[LAK on r2SCAN geometries] amorphous InGaZnO4 (cooled at 3 K/ps), In atom (neighbours O at 2.12, 2.13, 2.14, 2.15, 2.27 and 2.32 Å; nearest metal Ga at 3.18 Å; 4.86 Å from the defect) at an O vacancy (charge +1; the missing O was bonded to 2 In and 1 Zn; nearest metals Zn at 1.9 Å, In at 2.0 Å, In at 2.0 Å, Ga at 3.3 Å and Zn at 3.6 Å) (remark: a learned potential made the glass; this form is never the stable one in HSE06): s-projected atomic spin population (PAW sphere) = 0.004 electrons, spin-up minus spin-down p occupancy of the atom's PAW sphere = 0.003 electrons, d-projected spin population within the atomic PAW sphere = 0.002 electrons